First-principles data

In2Cr3O12 [Ia-3d]
functional: r²SCAN
atomic volume: 15 A^3/atom

ScIn3O6 [R3]
functional: r²SCAN
atomic volume: 12 A^3/atom